| compound | system | functional | remark | energy of molecular adsorption, with negative values meaning bound [eV] |
|---|---|---|---|---|
| amorphous SiO2 with 4.1 OH per nm² | (cyclopentadienyl)tris(dimethylamido)hafnium adsorbed on a full inhibitor layer of (dimethylamino)trimethylsilane (bound by SiMe3(NMe2) + H* → SiC3H9* + C2H7N; 2.8 per nm²), 1.45 nm² cell | rev-vdW-DF2//r²SCAN+rVV10 | not checked against measurements; one patch of a glass that a learned potential made; the slab has a lower form | -0.53 |